First-principles data

Ba4Nb2O9 (P-3m1, trigonal) | r2SCAN | CBM effective mass: 0.85 m_0
Cu8Ge2Si (Immm, orthorhombic) | r2SCAN | volume: 12.7 Å³/atom
Na2Ag2CuCl6 (C2/m, monoclinic) | r²SCAN shifted to the HSE06 gap | calculated excess of the optical onset over the energy gap: 0.04 eV | photon energy at which the direct absorption coefficient reaches 10 μm⁻¹: 1.81 eV | direct optical absorption coefficient α at λ = 589 nm: 32 per μm | limiting efficiency of a 0.5-micrometre-thick solar cell based on the direct absorption spectrum: 27.3 %
La5CoBi2 (Pbam, orthorhombic) | r²SCAN+rVV10 | mean imaginary dielectric constant ε₂ due to interband transitions at wavelengths of 800 to 2500 nm: 28
RbAlP2Se7 (C2, monoclinic) | HSE06 | calculated E_g: 2.40 eV
Li2HP3O9 (P1) | r²SCAN+SOC | valence-band spin splitting Δ_v: 1 meV | spin-orbit-induced spin splitting in the conduction band: 0.00 meV
PbCdGe2Cl8 (P-1, triclinic) | r²SCAN+rVV10 | mean Bader charge on lead atoms: 1.35 e | mean Bader charge on cadmium atoms: 1.24 e | mean Bader charge on germanium atoms: 1.20 e | mean Bader charge on chlorine atoms: -0.62 e
TlCoPaS3 (Cmcm, orthorhombic) | r2SCAN | magnetic moment: 0.17 Bohr magnetons per atom